{"formula": "PbSn5Se6", "sg": "#12", "xc": "GGA-PBEsol", "calculated gap between filled and empty levels [eV]": 0.026}
{"formula": "Ca4MgSe5", "sg": "#166", "case": "neutral oxygen interstitial, 30-atom supercell, referenced to the pure elements", "xc": "GGA-PBEsol", "formation energy [eV]": -1.26}